r2SCAN + SOC run on Cu2HgSnSe2S2 (C2), electrons (remark: The undoped crystal's own electrons and holes change the coefficient by 10 μV/K or more up to 10¹⁸ per cm³ at 300 K, up to 10¹⁹ at 600 K and up to 10¹⁹ at 900 K, and the second set's often at heavier doping and lower temperature too. Those values hang on the gap, and on giving electrons and holes the same relaxation time. r2SCAN can close a real gap. HSE06 gives these bands a gap of 0.49 eV) finished: peak relaxation-time-normalized power factor at 300 K = 3.0 ×10¹⁰ W/(m K² s), peak relaxation-time-normalized power factor at 600 K = 10 ×10¹⁰ W/(m K² s), peak relaxation-time-normalized power factor at 900 K = 19 ×10¹⁰ W/(m K² s)
r2SCAN + SOC run on Sr₂Ca(BO₃)₂ (C2/m), hole transport finished: peak relaxation-time-normalized power factor at 300 K = 10 ×10¹⁰ W/(m K² s), peak relaxation-time-normalized power factor at 600 K = 21 ×10¹⁰ W/(m K² s), peak relaxation-time-normalized power factor at 900 K = 29 ×10¹⁰ W/(m K² s)
r2SCAN + SOC run on PbC₁₀N₂H₈Br₂ (C2/m), electrons in the conduction band finished: peak relaxation-time-normalized power factor at 300 K = 5.0 ×10¹⁰ W/(m K² s), peak relaxation-time-normalized power factor at 600 K = 5.3 ×10¹⁰ W/(m K² s), peak relaxation-time-normalized power factor at 900 K = 4.4 ×10¹⁰ W/(m K² s)
r2SCAN + SOC run on MgCd₂O₃ (P-3m1), electrons in the conduction band finished: peak relaxation-time-normalized power factor at 300 K = 1.9 ×10¹⁰ W/(m K² s), peak relaxation-time-normalized power factor at 600 K = 5.2 ×10¹⁰ W/(m K² s), peak relaxation-time-normalized power factor at 900 K = 9.3 ×10¹⁰ W/(m K² s)
r2SCAN + SOC run on Sr₂OTe (P4/nmm), electrons in the conduction band finished: peak relaxation-time-normalized power factor at 300 K = 3.2 ×10¹⁰ W/(m K² s), peak relaxation-time-normalized power factor at 600 K = 8.8 ×10¹⁰ W/(m K² s), peak relaxation-time-normalized power factor at 900 K = 15 ×10¹⁰ W/(m K² s)
HSE06 + SOC run on Ba₃Ga₂Sb₄ (C2/m), electrons in the conduction band finished: peak relaxation-time-normalized power factor at 300 K = 0.82 ×10¹⁰ W/(m K² s), peak relaxation-time-normalized power factor at 600 K = 2.4 ×10¹⁰ W/(m K² s), peak relaxation-time-normalized power factor at 900 K = 3.8 ×10¹⁰ W/(m K² s)
r2SCAN + SOC run on Ba₃Ga₄O₉ (P-1), electrons in the conduction band finished: peak relaxation-time-normalized power factor at 300 K = 2.6 ×10¹⁰ W/(m K² s), peak relaxation-time-normalized power factor at 600 K = 7.2 ×10¹⁰ W/(m K² s), peak relaxation-time-normalized power factor at 900 K = 13 ×10¹⁰ W/(m K² s)
HSE06 + SOC run on InCl (Cmcm), electrons in the conduction band finished: peak relaxation-time-normalized power factor at 300 K = 9.6 ×10¹⁰ W/(m K² s), peak relaxation-time-normalized power factor at 600 K = 27 ×10¹⁰ W/(m K² s), peak relaxation-time-normalized power factor at 900 K = 48 ×10¹⁰ W/(m K² s)
r2SCAN + SOC run on K₂CdP₂O₇ (C2/c), hole transport finished: peak relaxation-time-normalized power factor at 300 K = 6.1 ×10¹⁰ W/(m K² s), peak relaxation-time-normalized power factor at 600 K = 12 ×10¹⁰ W/(m K² s), peak relaxation-time-normalized power factor at 900 K = 14 ×10¹⁰ W/(m K² s)
HSE06 + SOC run on zinc-blende MgTe, electrons in the conduction band finished: peak relaxation-time-normalized power factor at 300 K with S at least 100 μV K⁻¹ in absolute value = 1.8 ×10¹⁰ W/(m K² s), peak relaxation-time-normalized power factor at 600 K with S at least 100 μV K⁻¹ in absolute value = 23 ×10¹⁰ W/(m K² s), peak relaxation-time-normalized power factor at 900 K with S at least 100 μV K⁻¹ in absolute value = 49 ×10¹⁰ W/(m K² s)
r2SCAN + SOC run on Ba₂ZnF₆ (I4/mmm), hole transport finished: peak relaxation-time-normalized power factor at 300 K = 26 ×10¹⁰ W/(m K² s), peak relaxation-time-normalized power factor at 600 K = 34 ×10¹⁰ W/(m K² s), peak relaxation-time-normalized power factor at 900 K = 39 ×10¹⁰ W/(m K² s)
r2SCAN + SOC run on BaSrTi₂O₆ (P4/mmm), electrons in the conduction band finished: peak relaxation-time-normalized power factor at 300 K = 26 ×10¹⁰ W/(m K² s), peak relaxation-time-normalized power factor at 600 K = 67 ×10¹⁰ W/(m K² s), peak relaxation-time-normalized power factor at 900 K = 100 ×10¹⁰ W/(m K² s)